Task: estimate the LDA result for the (100) surface of PbCdS2 in Pmn21 (7.7 Å film) (remark: doubtful: it includes the strain energy of another functional's geometry).
Answer: surface energy 0.44 J/m2

Task: estimate the PET-OMat-S (machine-learned potential) result for the (101̄0) surface of Al₂Cu in P3̄m1 (9.8-Å-thick slab).
Answer: surface energy 1.03 J/m2

Task: estimate the optB88-vdW result for the (112̄0) surface of PbSiGe₂ in P3m1 (8.3-Å-thick slab).
Answer: surface energy 0.61 J/m2

Task: estimate the SevenNet-0 (machine-learned potential) result for the (110) surface of monoclinic indium germanate (5.3-Å-thick slab).
Answer: surface energy 0.79 J/m2

Task: estimate the PBEsol result for the (001) surface of rock salt potassium iodide (14.0-Å-thick slab).
Answer: mean distance to the nearest neighbour 3.479 Å, distance between the film's outermost nuclei 10.58 Å and shortest distance between two atoms 3.460 Å

Task: estimate the PBEsol result for the (001) surface of NaBiF6 in Fm-3m (8.6 Å film).
Answer: calculated band gap 3.06 eV

Q: What does PET-OMat-S (machine-learned potential) give for Rb₄PCl in Pmn2₁?
A: The lowest optical phonon at the zone centre (negative if imaginary) is 29.09 cm⁻¹.

Task: estimate the PBEsol result for Ge-site Ga (site 2 of 2) in SnGe₂SiO₈ in Cmm2 (x_Ga = 12.5%).
Answer: calculated widest gap near the Fermi level 1.847 eV and calculated gap between filled and empty levels 0.000 eV

Q: What does PBEsol give for the (0001) surface of alpha-quartz silica (10.9-Å-thick slab)?
A: The ionization energy is 8.38 eV.
In the lab, SiO2 (amorphous) shows an ionisation energy of 9.4 eV.

Q: What does rSCAN give for a neutral missing Co atom in CoAl₂ in P3̄m1 (27-atom host supercell)?
A: The density of states within about 0.4 eV of the Fermi level is 0.492 states/eV per atom, the spin polarisation near the Fermi level is -20.66 %, the net spin moment of the cell is 6.171 μB and the largest spin moment on one atom is 0.961 μB.

Q: What does PBEsol give for the (100) surface of HgZn₂Se₃ in Imm2 (8.2-Å-thick slab)?
A: The electron affinity is 4.27 eV.

Q: What does PBE0 give for Ge₂BiSbTe₅ in Cm (remark: doubtful: it includes the strain energy of another functional's geometry)?
A: The energy of mixing from Ge2Sb2Te5 and Ge2Bi2Te5 in the Cm structure is -3.202 meV/atom.

Q: What does LDA give for TiPtSe2Te2 in Cm?
A: The volume is 22.7 Å³/atom.

Task: estimate the PET-MAD-S 1.6 (machine-learned potential) result for aluminum in I4/mmm.
Answer: shear modulus (Hill average) 31.25 GPa, Young's modulus (Hill average) 83.42 GPa, elastic constant C11 131.9 GPa, elastic constant C12 53.55 GPa, elastic constant C13 67.65 GPa and elastic constant C33 114.7 GPa
In the lab, Al (Fm-3m) shows a shear modulus of 25 GPa (approximate). In the lab, Al (fcc, Fm-3m) shows a Young's modulus of 72 GPa (298 K).

Task: estimate the RPBE result for the (112̄0) surface of In₅NP₂As₂ in R3m (8.3-Å-thick slab).
Answer: calculated smallest direct gap 0.858 eV

Q: What does PBE give for the (100) surface of D022 TiAl3 in I4/mmm (5.8 Å film)?
A: The surface energy is 1.80 J/m2.

Q: What does PBE give for the (100) surface of SrZnPF in P4/nmm (4.0 Å film)?
A: The electron affinity is 3.17 eV.

Q: What does PBE give for the (110) surface of NaCl-type lithium hydride (18.3-Å-thick slab)?
A: The ionization energy is 4.17 eV.

Q: What does rVV10 give for a 2D sheet of PdTa₂S₅Se in Cm (2-layer stack) (remark: doubtful)?
A: The work function is 5.52 eV.

Q: What does PBE give for the (001) surface of YSc₄N₅ in I4/m (6.9-Å-thick slab)?
A: The surface energy is 1.07 J/m2.

Task: estimate the r²SCAN+D3(BJ) result for a neutral S antisite on the Sb site (3-fold site) in Sb₂STe₂ in R3m (supercell size: 35 atoms, reference: pure elements) (remark: doubtful: it includes the strain energy of another functional's geometry).
Answer: formation energy 1.50 eV

Q: What does MACE-MPA-0 (machine-learned potential) give for Co6Ni2SiGe3 in Pm?
A: The bulk modulus is 200 GPa.

Q: What does PBE give for Sr2ZrRuO6 in C2/m?
A: The density is 5.814 g/cm³, the mean distance to the nearest neighbour is 2.152 Å, the lattice constant a is 10.56 Å, the lattice constant b is 3.243 Å, the lattice constant c is 7.733 Å and the β of the conventional cell is 90.37 °.

Task: estimate the rev-vdW-DF2 result for a neutral Te self-interstitial in GST124 in R3m (28-atom host supercell).
Answer: largest shift of a host atom 1.095 Å